Simulation summary

MnNbCl6 (P-31m) by LDA (remark: doubtful: it includes the strain energy of another functional's geometry) → formation energy -1.29 eV/atom
TaWTe4, sheet by LDA (remark: doubtful: it includes the strain energy of another functional's geometry) → formation energy -0.13 eV/atom
InO4V (I41/a, tetragonal) by PBE (remark: doubtful: it includes the strain energy of another functional's geometry) → formation energy -1.92 eV/atom
Ti2ZrS6 (P-3m1) by r²SCAN+D3(BJ) → formation energy -1.64 eV/atom
VMn3O8 (Pmmm) by PBEsol (remark: doubtful: it includes the strain energy of another functional's geometry) → formation energy -1.94 eV/atom
AuCl3Cu2 (P-3m1, trigonal) by PBE (remark: doubtful: it includes the strain energy of another functional's geometry) → formation energy -0.09 eV/atom
Cr2Te3 (R-3, rhombohedral) by AM05 (remark: doubtful: it includes the strain energy of another functional's geometry) → formation energy -0.10 eV/atom
AlBN2 (R3m, rhombohedral) by PET-OMat-S (machine-learned potential) → formation energy -0.98 eV/atom
AlB3N2P2 (Pmm2, orthorhombic) by LDA (remark: doubtful: it includes the strain energy of another functional's geometry) → formation energy -0.04 eV/atom
CdPtSeTe (P4/mmm, tetragonal) by SCAN (remark: doubtful: it includes the strain energy of another functional's geometry) → formation energy -0.26 eV/atom
Zr2GeSiO8 (Cmmm) by PBEsol → formation energy -2.77 eV/atom
Be7Nb3Ni4 (Cmcm, orthorhombic) by PBE → formation energy -0.23 eV/atom
GaS6Ti2Tl (Pmm2, orthorhombic) by PBEsol → formation energy -0.79 eV/atom
CdMn2Ni4Si (R-3m, rhombohedral) by optB88-vdW (remark: doubtful: it includes the strain energy of another functional's geometry) → formation energy -0.12 eV/atom
CdGeMgO6Zr (R3, rhombohedral) by PBEsol → formation energy -2.36 eV/atom
Mo4GaCP2 (P-3m1) by PBEsol (remark: doubtful: it includes the strain energy of another functional's geometry) → formation energy -0.30 eV/atom